With DFT-r2SCAN, we obtain for substitutional selenium on the phosphorus site in tetragonal Al1 In1 P2 [P-4m2, No. 115] a net atomic charge of Se from Bader analysis, defect charge state +1 of -1.24 e.